Calculated properties

Q: What does PBE0-D3(BJ)//ωB97X-D3(BJ) give for Si(CH3)3(NH2) + NH3 → Si(CH3)2(NH2)2 + CH4 (gas-phase protonolysis)?
A: The ΔrH(298 K) is -63.0 kJ/mol.

Q: What does PBEsol on r²SCAN geometries give for hafnium impurity atoms dissolved in hexagonal MoP [P-6m2, hexagonal] (element-rich limits at μi = μi(pure element) or where a vacancy formation energy reaches zero, other compounds neglected) (remark: the same calculation in r2SCAN missed its lab check; this route is in doubt)?
A: The activation energy for Mo-vacancy-mediated diffusion at equilibrium under Mo-rich conditions, referenced to the most stable site is 6.53 eV and the P-rich equilibrium activation enthalpy of diffusion via V_Mo, with its most stable site as the zero of energy is 5.01 eV.

Q: What does optB88-vdW//rev-vdW-DF2 give for the decomposition of SiH3N(CH3)2* to SiH2N(CH3)2* + H* over Ni/Si-terminated NiSi(111) in the presence of coadsorbed CO (8.6 nm⁻²) (A = 1.16 nm²) (remark: the same calculation in rev-vdW-DF2 missed its lab check on clean surfaces' barriers; the surface itself rearranges; the barrier may be too high, as the path starts above the reactants' lowest state; the layer rearranges into a higher form than its reference, and a lower one may exist)?
A: The forward barrier Ea,fwd, referenced to the adsorbed reactant is 1.01 eV.

Q: What does harmonic transition-state theory on rev-vdW-DF2 give for the decomposition of NiCl2* to NiCl* + Cl* over Al/Ni-terminated NiAl(110) in the presence of coadsorbed CH3CH(CH2)CH3 (3.2 nm⁻²) (A = 0.94 nm²) (remark: this method missed its lab check on clean surfaces' barriers)?
A: The log10 of the reverse rate constant in s⁻¹ at 300 °C, per site at unit coverages is 6.2.

Q: What does LC-ωPBE-D3(BJ)/SMD//B3LYP-D4 give for the aqueous cleavage of the Si-O bond of Si(OH)3-OB(OH)3⁻ (a cluster model of borosilicate glass) by two HF (explicit solvation by 3 extra waters, 1 molar etchant in preassociated form, associative channel, distinct from the lowest channel identified) (remark: this method missed its lab check)?
A: The maximum Gibbs energy rise from the reactants or any minimum to a later transition state at 25 °C is 63.6 kJ/mol.

Task: estimate the DFT-r2SCAN result for a Ga atom (bonded to 5 O; 3.01 Å from the defect) at an O vacancy (charge +2; the missing O was bonded to 3 Ga and 1 Zn; nearest metals Ga at 2.1 Å, Ga at 2.3 Å, Ga at 2.3 Å, Zn at 2.4 Å and Ga at 3.0 Å) in a-InGaZnO (In:Ga:Zn = 1:3:2) (remark: such values missed their lab check; a learned potential made the glass).
Answer: ⁷¹Ga quadrupole coupling C_Q (eQV_zz/h) -20.7 MHz and EFG tensor asymmetry 0.16

Task: estimate the DFT-HSE06 result for an Al-for-Sn substitution adjacent to an Al-for-Sn substitution in rutile SnO2 [P42/mnm, tetragonal] (charge -1, spin 1/2, about Cs symmetry, nucleus: O with 2 Al at 2.11 to 2.16 Å and 1 Sn at 2.21 Å, with the most spin).
Answer: spin-up minus spin-down p occupation in the atom's PAW sphere 0.720 electrons

Q: What does r²SCAN on r²SCAN+rVV10 geometries give for a Ti atom (in C4H12O4Ti; bonded to 4 O, and to Cl of the surface) of reacted Ti(OMe)4 (turned into C4H12ClO4Ti (with Cl from the slab, on Si)) on Cl-terminated Si(100)-(2×1) (one Cl per dimer atom) (θ = 0.85 nm⁻²) (remark: other products may be lower)?
A: The ground-state Bader charge of Ti is 2.21 e.

Q: What does DFT-HSE06 give for Nb on Ga's site in zinc-blende GaP [F-43m] (with the pure elements as reservoirs) (remark: a hybrid suits this metal reservoir poorly; not checked against measurements)?
A: The E_form (EF at midgap) is 1.52 eV, the equilibrium charge state for a mid-gap Fermi level is 0.00 e, the formation energy in the +1 charge state with the Fermi level at the valence band maximum is 1.00 eV, the formation energy in the 0 charge state with the Fermi level at the valence band maximum is 1.52 eV and the formation energy in the -1 charge state with the Fermi level at the valence band maximum is 3.62 eV.

Task: estimate the G0W0@ωB97X-D3(BJ)//ωB97X-D3(BJ) result for gaseous Co(CO)(NO)(PH3) (name: carbonyl(nitrosyl)(phosphine)cobalt) (remark: not checked against measurements; spin-contaminated).
Answer: binding energy of occupied level 13 counted down from the HOMO, degenerate levels counted once 13.9 eV, binding energy of occupied level 14 counted down from the HOMO, degenerate levels counted once 14.2 eV, binding energy of occupied level 15 counted down from the HOMO, degenerate levels counted once 14.6 eV, binding energy of occupied level 16 counted down from the HOMO, degenerate levels counted once 14.8 eV, binding energy of occupied level 17 counted down from the HOMO, degenerate levels counted once 15.1 eV and binding energy of occupied level 18 counted down from the HOMO, degenerate levels counted once 15.2 eV

Task: estimate the transition-state theory on ωB97M-V//r²SCAN+rVV10 result for the ligand transfer Cl* + Hdmae → dmae* + HCl (dmae = 2-dimethylaminoethoxide), which hands dmae to a top Mg atom (originally bonded to 5 Cl) on MgCl2(10-14) slab (cell area 1.56 nm²) (remark: r2SCAN+rVV10 missed its lab check on barriers; a lower path may exist).
Answer: log10 k (k in s⁻¹) at 150 °C, starting from the adsorbed state -3.8, log10 k (k in s⁻¹) at 250 °C, starting from the adsorbed state -0.6 and log10 k (k in s⁻¹) at 350 °C, starting from the adsorbed state 1.5

Q: What does HSE06 ΔSCF on r²SCAN geometries give for an In atom (neighbours O at 2.07, 2.09, 2.14 and 2.27 Å; H at 1.98 Å; nearest metal Zn at 3.17 Å; 1.98 Å from the defect) at an O vacancy with one H 2.6 Å away (charge -1; as H on metal; the missing O was bonded to 2 In and 1 Zn; the metals nearest to the vacant site are In at 1.5 Å, In at 1.9 Å, Zn at 3.3 Å, Zn at 3.4 Å and Zn at 3.5 Å) in low-density amorphous structure of InGaZnO4 at 5.53 grams per cubic centimetre (remark: not checked against measurements; a learned potential made the glass; the structure isn't a minimum in HSE06; metals trap two of the electrons, and in HSE06 such forms are almost never as stable as charge +1; without the cell's charged background, about 0.2 eV higher per unit of positive charge)?
A: The In 3d chemical shift in binding energy, referenced to the average of all In sites in the defect-free film is 0.05 eV.

Task: estimate the scalar-relativistic r²SCAN result for an isolated pair of neutral Lu and Ta atoms (lowest electronic state found, spin-unrestricted).
Answer: net number of unpaired spins at a separation of 1.2 Å 2, net number of unpaired spins at a separation of 1.3 Å 2, net number of unpaired spins at a separation of 2 Å 2 and net number of unpaired spins at a separation of 2.2 Å 2

Task: estimate the r²SCAN molecular dynamics result for the recoil ejection of Al2Cl6 from the surface of (111)-oriented aluminum with 14.5 × 10¹⁴ chlorine atoms/cm² added to its bare surface (entire Al2Cl6 fragment knocked perpendicularly away from the surface, initially held by 1 Al–Cl bond with its Al atom 1.21 Å lower than the highest atom, lateral cell area 0.83 nm², 0 K) (remark: not checked against measurements; the fragment may still share charge with the slab where its flight was stopped).
Answer: estimated outward kinetic energy of the ejected Al2Cl7 after a recoil of 4.544 eV 0.01 eV

Task: estimate the rev-vdW-DF2//r²SCAN+rVV10 result for the etch reaction ZrO2(s) + 4 CH3OH(g) → Zr(OCH3)4(g) + 2 H2O(g) of bulk ZrO2 [P21/c] (remark: only r2SCAN+rVV10 has a lab check's verdict).
Answer: overall reaction energy, normalized per atom removed 1.43 eV

Task: estimate the HSE06 ΔSCF on r²SCAN+rVV10 geometries result for a surface Hf atom (bonded to 5 O and F, and to F of the adsorbate; 3.1 Å below the adsorbate-free surface's top heavy atom) beside intact adsorbed BF3 on amorphous HfO2 with 6.7 F per nm² (coverage 0.84 per nm²) (remark: its lab check passed, but had no case like this; one small patch, and a learned potential made the glass; the surface is metastable, as it has a lower form; its calibration, in a metal, may not carry over; less sure for a transition metal in a compound).
Answer: Hf 4f7/2 core ionization energy (relative to the vacuum level of the surface with no adsorbate, calibrated using one experimental peak) 22.83 eV

Q: What does optB88-vdW//rev-vdW-DF2 give for NH(ads) on Rh(100) (A = 1.16 nm²) (remark: lies above a mixture of thinner and denser layers in rev-vdW-DF2)?
A: The mean energy of formation per adsorbate from NH3(g) and H2(g) at 8.6 per nm² is 0.02 eV.

Task: estimate the optB88-vdW//rev-vdW-DF2 result for CHCHCHC adsorbed on Ru/Si-terminated CsCl-type RuSi(110) precovered with 14.4 Si per nm² (A = 0.97 nm²) (remark: the same calculation in rev-vdW-DF2 missed its lab check on clean surfaces; the surface itself rearranges).
Answer: formation energy w.r.t. CH4(g) + H2(g) 4.43 eV and adsorption energy penalty vs. the clean surface (positive = weaker binding) -0.68 eV

Task: estimate the harmonic transition-state theory on optB88-vdW//rev-vdW-DF2 result for the reaction Ru(PhEt)(chd)* → Ru(PhEt)* + chd* on Ru(10-15) precovered with 1.2 PhEt per nm² (1.69 nm² cell, PhEt: ethylbenzene, chd: 1,3-cyclohexadiene) (remark: the same calculation in rev-vdW-DF2 missed its lab check on clean surfaces' barriers; an adsorbate's ring lies on the surface, and has nearly left its metal; close to its periodic image, so may depend on the cell's size; may be too fast, as any rise to the separated fragments isn't counted).
Answer: log10 of the forward rate coefficient in s⁻¹ at 200 °C 7.3, log10 of the forward rate coefficient in s⁻¹ at 300 °C 8.3 and log10 of the forward rate coefficient in s⁻¹ at 400 °C 8.9

Task: estimate the rev-vdW-DF2//r²SCAN+rVV10 result for the reaction Co(NMe3)* + 2 Cl* → CoCl2(NMe3)(g) at the added Co atom (originally bonded to 4 Cl) on CoCl2(10-14) with one added CoCl2 unit (cell area 1.49 nm²) (remark: not checked against measurements).
Answer: energy change on desorption of the etch product 1.85 eV

Q: What does rev-vdW-DF2 give for AlCl3 adsorbed on the CO-precovered Al-terminated RuAl(100) surface (11.2 CO/nm²) (A = 1.07 nm²) (remark: this method missed its lab check on clean surfaces; it may split as it lands)?
A: The binding energy to the surface (negative if bound) is -0.29 eV.

Task: estimate the DFT-r2SCAN result for heavily Mn-doped Si3Ge (P-4m2) with 6.25% substitution on the Ge sublattice (7.5×10²⁰ cm⁻³) (ordered-alloy model without spin-orbit coupling, periodic arrangement of neutral dopant atoms, undoped bulk r2SCAN cell dimensions) (remark: not checked against measurements).
Answer: M_rms·V_cell for dopant scattering of electrons (q = 0.57 Å⁻¹, states 0.21 eV from Ec) 44 eV Å³

Task: estimate the DFT-r2SCAN result for an In atom (bonded to 6 O; to 5 O without the defect; 3.72 Å from the defect) at an O vacancy (charge +2; the missing O was bonded to 3 In and 1 Ga; nearest metals In at 2.4 Å, In at 2.5 Å, Ga at 2.6 Å, In at 2.8 Å and Zn at 3.4 Å) in a-InGaZnO (In:Ga:Zn = 5:1:6) (remark: such values missed their lab check, which had only other elements; a learned potential made the glass).
Answer: ¹¹⁵In C_Q 259 MHz and EFG tensor asymmetry 0.43

Q: What does r²SCAN with semicore states give for an O atom (bonded to 3 Ga at 1.88 to 1.97 Å) in amorphous In-Ga-O with In:Ga = 1:1 (quenched sample no. 8, free of defects) (remark: such values missed their lab check; a learned potential made the glass)?
A: The ¹⁷O quadrupole coupling C_Q (eQV_zz/h) is 5.30 MHz.